DFT results

triclinic Ag1 As3 H2 O9 in P-1, triclinic
functional: r2SCAN meta-GGA
electron density-of-states effective mass: 0.43 m0
effective density of states in the conduction band at 300 K: 7.2e+18 cm⁻³
energy difference between the first and second conduction bands: 1.86 eV
effective mass of a hole (m*h): 14 m0
valence-band density-of-states effective mass: 14 m0
effective density of states in the valence band at 300 K: 1.3e+21 cm⁻³

monoclinic La1 Tb2 Te6 Tl3 in C2/m, monoclinic
functional: r²SCAN+rVV10
electron density-of-states effective mass: 2.3 m0
effective density of states in the conduction band at 300 K: 8.6e+19 cm⁻³
energy difference between the first and second conduction bands: 0.03 eV
effective mass of a hole (m*h): 0.25 m0
valence-band density-of-states effective mass: 0.24 m0
effective density of states in the valence band at 300 K: 3e+18 cm⁻³

CsRb2BP2 in C2/c
functional: r²SCAN+rVV10
electron density-of-states effective mass: 0.55 m0
effective density of states in the conduction band at 300 K: 1e+19 cm⁻³
energy difference between the first and second conduction bands: 0.80 eV
effective mass of a hole (m*h): 2.1 m0
valence-band density-of-states effective mass: 3.6 m0
effective density of states in the valence band at 300 K: 1.7e+20 cm⁻³

tetragonal Ra3 S6 Sc2 in I4/mmm, tetragonal
functional: r²SCAN+rVV10
electron density-of-states effective mass: 1.7 m0
effective density of states in the conduction band at 300 K: 5.6e+19 cm⁻³
energy difference between the first and second conduction bands: 1.34 eV
effective mass of a hole (m*h): 0.73 m0
valence-band density-of-states effective mass: 1.4 m0
effective density of states in the valence band at 300 K: 4.1e+19 cm⁻³